First-principles data

the ErTl (110) surface [Pm$\bar{3}$m] (film thickness 5.3 Å) was studied in r2SCAN (remark: doubtful), where its surface energy equals 0.8 J/m2. Within SevenNet-l3i5 (machine-learned potential), Co5Cu2 [R-3m] is found to have an elastic constant C44 of 66.57 GPa, a Poisson's ratio (Hill average) of 0.342, a longitudinal speed of sound in a polycrystal of 5.810 km/s, a transverse speed of sound in a polycrystal of 2.845 km/s and an elastic Debye temperature of 425.0 K. Ag$_{2}$HgGeSe$_{4}$ [I$\bar{4}$2m] was studied in PBEsol, where its elastic constant C44 equals 21.14 GPa, its Poisson's ratio (Hill average) equals 0.381, its longitudinal speed of sound in a polycrystal equals 3.423 km/s, its transverse speed of sound in a polycrystal equals 1.502 km/s and its elastic Debye temperature equals 170.8 K. the In$_{2}$B$_{2}$PAs$_{3}$ (010) surface [Cm] (film thickness 9.3 Å) was studied in HSE06 (remark: doubtful: it includes the strain energy of another functional's geometry), where its surface energy equals 0.2 J/m2. The (10-10) surface of Mg2RhAl3 [P63/mmc] (9.1 Å film) was studied in HSE06, where its computed band gap equals 0.0 eV. Within r2SCAN, TiRuIrAl [F$\bar{4}$3m] is found to have a mean electron effective mass of 0.43 m_e. Within r2SCAN+rVV10, Hf$_{2}$Sn$_{2}$PtSe$_{10}$ [Cm] is found to have a volume of 25 Å³/atom. A neutral P-on-Ga antisite defect (P$_{Ga}$) in InGaAlP$_{3}$ [P2$_{1}$] (24-atom host supercell) was studied in DD-r2SCANH, where its computed widest gap near the Fermi level equals 0.477 eV. Within r2SCAN, Cu-site Au (Au$_{Cu}$) (next to 2 Cu, 6 Ni and 4 Sn) in Ni$_{3}$Cu$_{3}$Sn$_{2}$ [Pmmm] (1 out of 12) is found to have a density of states within about 0.4 eV of the Fermi level of 0.505 states/eV per atom. Within PBEsol, the CaCO$_{3}$-IIIb (100) surface (film thickness 8.7 Å) is found to have an electron affinity of 1.1 eV. Hf-site Mo (Mo$_{Hf}$) in HfNb$_{2}$P [Cmcm] (1 out of 6) was studied in AM05, where its density of states within about 0.4 eV of the Fermi level equals 0.515 states/eV per atom. Within SOGGA, Cs substituting for K in KAs2 [C2/m] (1 in 12) (remark: doubtful: it includes the strain energy of another functional's geometry) is found to have a substitution energy of 0.0 eV. Within HSE06+D3(BJ), HfZrTiVTe₈ [Cm] is found to have a computed band gap of 0.0 eV. Within PBEsol, TiTa$_{2}$Nb$_{6}$ [C2/m] is found to have a volume of 17 Å³/atom. A neutral Sr vacancy (13-fold site) in Sr4Zn [I4/mmm] (25-atom cell, Zn-rich) was studied in r2SCAN+rVV10, where its formation energy equals 1.2 eV. V substituting for Cd (site 1 of 6) in MgCd6Te7 [R3m] (1 in 18) was studied in PBEsol (remark: doubtful: the moment doesn't fit the electron count, so bands are partly filled on this k-mesh), where its net spin moment of the cell equals 2.778 μB and its largest spin moment on one atom equals 2.421 μB. A neutral Si vacancy (site 2 of 2) in Fe2AlSi [Pm-3m] (32-atom cell) was studied in PBEsol, where its density of states within about 0.4 eV of the Fermi level equals 0.816 states/eV per atom, its spin polarisation near the Fermi level equals -42.47 %, its net spin moment of the cell equals 7.473 μB and its largest spin moment on one atom equals 0.858 μB. Si-site As (As$_{Si}$) in Co$_{2}$AlSi$_{2}$ [P$\bar{3}$m1] (1 out of 18) was studied in r2SCAN, where its density of states within about 0.4 eV of the Fermi level equals 0.300 states/eV per atom. Within HSE06, Ti5ZnGa2 [I4/mmm] (remark: doubtful: it includes the strain energy of another functional's geometry) is found to have a formation energy of -0.3 eV/atom. O-site S (S$_{O}$) in CaCu$_{3}$Sn$_{4}$O$_{12}$ [Im$\bar{3}$] (1 out of 24) was studied in HISS, where its computed widest gap near the Fermi level equals 3.634 eV, its computed gap between filled and empty levels equals 3.634 eV, its net spin moment of the cell equals 6 μB and its largest spin moment on one atom equals 0.793 μB. Within optB88-vdW, pyrite-type Ir$_{3}$Te$_{8}$ [R$\bar{3}$] is found to have a density of states within about 0.4 eV of the Fermi level of 0.323 states/eV per atom. the Y$_{3}$CoAl$_{3}$Sn$_{2}$ (10$\bar{1}$0) surface [P$\bar{6}$2m] (film thickness 12.4 Å) was studied in PBEsol, where its density of states within about 0.2 eV of the Fermi level equals 0.582 states/eV per atom. Within HSE06, Sc-site Zr (Zr$_{Sc}$) (site 1 of 2) in MgSc$_{2}$GeO$_{6}$ [R3] (1 out of 14) is found to have a lattice constant a of 5.179 Å, a lattice constant c of 13.74 Å, a mean distance from the doped site to its 6 nearest neighbours of 2.162 Å and a change in volume per atom of 0.633 %. Within HSE06, a neutral vacant Te site (Va$_{Te}$) (site 3 of 7) in WMo$_{3}$STe$_{7}$ [Cm] (24-atom supercell, referenced to the pure elements) (remark: doubtful: it includes the strain energy of another functional's geometry) is found to have a formation energy of 3.2 eV. Neutral interstitial Hg (Hg$_{i}$) in MgHg$_{6}$Te$_{7}$ [Cm] (42-atom supercell, referenced to the pure elements) was studied in PBEsol+D3(BJ) (remark: doubtful: it includes the strain energy of another functional's geometry), where its formation energy equals 1.3 eV. P substituting for S (site 1 of 3) in HfSnS3Se [Imm2] (1 in 12) was studied in TM (remark: doubtful), where its net spin moment of the cell equals 0.333 μB and its largest spin moment on one atom equals 0.089 μB. Within MACE-MPA-0 (machine-learned potential), CaPb$_{3}$Ag$_{4}$Bi$_{4}$ [Cm] is found to have a shear modulus (Hill average) of 7.84 GPa, a Young's modulus (Hill average) of 22.02 GPa, a highest zone-centre vibration of the computed cell of 126.2 cm⁻¹, an energy of mixing from CaAgBi and PbAgBi in the P63mc structure of 12.38 meV/atom, a Poisson's ratio (Hill average) of 0.403 and a longitudinal speed of sound in a polycrystal of 2.279 km/s. Within SCAN+rVV10, Hf substituting for Nb (4-fold site) in Ba2Nb5O9 [P4/mmm] (10% Hf) is found to have a density of states within about 0.4 eV of the Fermi level of 0.211 states/eV per atom. Within HSE12s, NbRhCoGa [I$\bar{4}$m2] is found to have a density of states within about 0.4 eV of the Fermi level of 0.129 states/eV per atom. Within r2SCAN+SOC, Ti-site Hf (Hf$_{Ti}$) (site 2 of 2) in Ti$_{3}$VC$_{3}$ [Cmcm] (1 out of 12) (remark: doubtful: it includes the strain energy of another functional's geometry) is found to have a substitution energy of 0.1 eV. Within vdW-DF-C09, AgCuAu$_{2}$Sn$_{2}$ [Cmme] is found to have a density of states within about 0.4 eV of the Fermi level of 0.321 states/eV per atom. SiS2 [Pna21] was studied in GAM, where its computed band gap equals 3.4 eV.